Simulation summary

HSE06 gives Ga2BiP (I-42d) (carriers: holes) a hole mass mh along the lowest-mass direction with the HSE06 hybrid functional of 0.17 m_0, a mh* in the heaviest direction (HSE06) of 0.37 m_0, an assured hole density-of-states effective mass (HSE06) of 0.24 m_0, a hole Fermi surface complexity factor (HSE06) of 0.8, an assured valence-band Fermi surface complexity factor Nv*K* from HSE06 of 0.8 and a HSE06 minimum direct VB1–VB2 splitting near the VBM of 0.13 eV.
HSE06 gives chalcopyrite silver aluminum ditelluride (carriers: holes) a hole mass mh along the lowest-mass direction with the HSE06 hybrid functional of 0.36 m_0, a mh* in the heaviest direction (HSE06) of 0.64 m_0, an assured hole density-of-states effective mass (HSE06) of 0.47 m_0, a hole Fermi surface complexity factor (HSE06) of 0.9, an assured valence-band Fermi surface complexity factor Nv*K* from HSE06 of 0.9 and a HSE06 minimum direct VB1–VB2 splitting near the VBM of 0.10 eV.
HSE06 gives calcite-type scandium orthoborate (carriers: holes) a hole mass mh along the lowest-mass direction with the HSE06 hybrid functional of 2.21 m_0, a mh* in the heaviest direction (HSE06) of 5.08 m_0, an assured hole density-of-states effective mass (HSE06) of 4.20 m_0, a hole Fermi surface complexity factor (HSE06) of 7.6, an assured valence-band Fermi surface complexity factor Nv*K* from HSE06 of 2.3 and a HSE06 minimum direct VB1–VB2 splitting near the VBM of 0.01 eV.
HSE06 predicts that Ga4GeSb2Te (I-42m, No. 121) (carriers: holes) has a hole mass mh along the lowest-mass direction with the HSE06 hybrid functional of 0.27 m_0, a mh* in the heaviest direction (HSE06) of 0.31 m_0, an assured hole density-of-states effective mass (HSE06) of 0.27 m_0, a hole Fermi surface complexity factor (HSE06) of 0.9, an assured valence-band Fermi surface complexity factor Nv*K* from HSE06 of 0.9 and a HSE06 minimum direct VB1–VB2 splitting near the VBM of 0.05 eV.
HSE06 predicts that lanthanum tungsten nitride (R3c, No. 161) (carriers: holes) has a hole mass mh along the lowest-mass direction with the HSE06 hybrid functional of 1.33 m_0, a mh* in the heaviest direction (HSE06) of 1.34 m_0, an assured hole density-of-states effective mass (HSE06) of 3.06 m_0, a hole Fermi surface complexity factor (HSE06) of 3.5, an assured valence-band Fermi surface complexity factor Nv*K* from HSE06 of 3.5 and a HSE06 minimum direct VB1–VB2 splitting near the VBM of 0.63 eV.
HSE06 predicts that sphalerite zinc telluride (carriers: holes) has a hole mass mh along the lowest-mass direction with the HSE06 hybrid functional of 0.47 m_0, a mh* in the heaviest direction (HSE06) of 0.47 m_0, a valence-band DOS effective mass md* from HSE06 of 0.73 m_0, an assured hole density-of-states effective mass (HSE06) of 0.73 m_0, a hole Fermi surface complexity factor (HSE06) of 2.0 and an assured valence-band Fermi surface complexity factor Nv*K* from HSE06 of 2.0.
HSE06 predicts that Cu2MgGeTe4 (I-42m) (carriers: holes) has a hole mass mh along the lowest-mass direction with the HSE06 hybrid functional of 0.41 m_0, a mh* in the heaviest direction (HSE06) of 0.47 m_0, an assured hole density-of-states effective mass (HSE06) of 0.58 m_0, a hole Fermi surface complexity factor (HSE06) of 1.5, an assured valence-band Fermi surface complexity factor Nv*K* from HSE06 of 1.5 and a HSE06 minimum direct VB1–VB2 splitting near the VBM of 0.01 eV.
HSE06 predicts that Al2GeSe (I-42d, No. 122) (carriers: holes) has a hole mass mh along the lowest-mass direction with the HSE06 hybrid functional of 0.57 m_0, a mh* in the heaviest direction (HSE06) of 0.82 m_0, an assured hole density-of-states effective mass (HSE06) of 1.54 m_0, a hole Fermi surface complexity factor (HSE06) of 6.3, an assured valence-band Fermi surface complexity factor Nv*K* from HSE06 of 1.9 and a HSE06 minimum direct VB1–VB2 splitting near the VBM of 0.02 eV.